formula  space group  system  functional  remark  result
tetragonal intermetallic LaPtPdAl2  #129  -  HISS  -  density of states within about 0.4 eV of the Fermi energy 0.537 states/eV per atom
trigonal tantalum niobium nitride TaNbN  #164  neutral niobium interstitial (Nb_i), 24-atom cell  PBEsol  -  density of states within about 0.4 eV of the Fermi energy 0.482 states/eV per atom
NbO  Pm-3m  Ce substituting for Nb, 1 in 12  r²SCAN+SOC  -  density of states within about 0.4 eV of the Fermi energy 0.443 states/eV per atom
monoclinic intermetallic CrPt4  #12  -  PBEsol  -  density of states within about 0.4 eV of the Fermi energy 1.199 states/eV per atom; largest atomic spin magnetic moment 2.241 Bohr magnetons
Y2NiZnO6  R-3  -  PBEsol  without LO-TO splitting  top zone-centre optical mode 650 cm-1
orthorhombic intermetallic Ni2CuAl  #47  (110) slab, 10.3 Å film  optPBE-vdW  -  work function φ 5.0 eV
orthorhombic intermetallic V3RuRh4  #38  titanium atom occupying a vanadium lattice site (Ti_V) (site 1 of 3), 1 in 12  PBEsol  -  substitutional energy -0.5 eV
orthorhombic intermetallic Y2Rh2Zn  #71  (100) slab, 10.2 Å film  HSE06  -  computed electronic band gap 0.0 eV
In2Sb2Te5S  Cm  -  rVV10  -  enthalpy of formation -0.2 eV/atom
orthorhombic magnesium cadmium zinc oxide Mg3Cd3Zn2O8  #38  neutral magnesium-on-cadmium antisite defect (Mg_Cd) (site 2 of 2), 32-atom cell, from the pure elements  HSE06  doubtful: it includes the strain energy of another functional's geometry  E_f -3.3 eV
monoclinic intermetallic MnRu3Ir2  #10  -  r2SCAN  -  density of states within about 0.4 eV of the Fermi energy 0.875 states/eV per atom; degree of spin polarisation around E_F 10.74 %; largest atomic spin magnetic moment 3.154 Bohr magnetons
trigonal Ga8N5P3  #156  arsenic atom occupying a nitrogen lattice site (As_N) (site 1 of 5), 1 in 15  mBEEF  doubtful: it includes the strain energy of another functional's geometry  substitutional energy 0.5 eV
Ti3Fe2Ru4Si3  Imm2  -  r2SCAN  doubtful  m_e* 0.47 m₀
hexagonal La2O3  P-3m1  V substituting for La, 1 in 18  PBEsol  doubtful  largest atomic spin magnetic moment 1.323 Bohr magnetons
hexagonal titanium aluminum tin carbide Ti4AlSnC2  #187  neutral missing aluminum atom (V_Al), 32-atom cell, from the pure elements  rev-vdW-DF2  doubtful: it includes the strain energy of another functional's geometry  E_f 3.0 eV
trigonal intermetallic IrCu3Al6  #156  (11-20) slab, 6.2 Å film  LDA  -  work function φ 4.6 eV
Ru2CuAl3  P4/nmm  -  HSE06  doubtful: it includes the strain energy of another functional's geometry  enthalpy of formation -0.7 eV/atom
rhombohedral scandium aluminum telluride ScAlTe3  #148  -  PBEsol  -  Hill shear modulus 22.98 GPa; modulus of elasticity (Hill average) 57.96 GPa; elastic modulus C11 70.64 GPa; elastic modulus C12 23.07 GPa; elastic modulus C13 25.68 GPa; elastic modulus C33 73.78 GPa
orthorhombic PbGeSn2Se3Te  #38  -  r2SCAN  doubtful: it includes the strain energy of another functional's geometry  enthalpy of formation -0.3 eV/atom
orthorhombic intermetallic NbPd7  #69  -  HSE06  doubtful  density of states within about 0.4 eV of the Fermi energy 0.374 states/eV per atom
cubic barium uranium manganese oxide Ba2UMnO6  #225  -  optB88-vdW+U  -  magnetization M 0.5 Bohr magnetons per atom
Cu2Al  I41/amd  (001) surface, 22.2 Å film  r²SCAN+D3(BJ)-ATM  -  density of states within about 0.2 eV of the Fermi energy 0.271 states/eV per atom
orthorhombic CuAsSe2  #62  two-dimensional (2D) nanosheet, 2 layers  HSE12s+SOC  -  computed E_g^dir 0.731 eV
cubic ZrV2O7  #205  lutetium atom occupying a zirconium lattice site (Lu_Zr), 1 in 4  MS0  -  M_tot per cell 0.999 Bohr magnetons; largest atomic spin magnetic moment 0.063 Bohr magnetons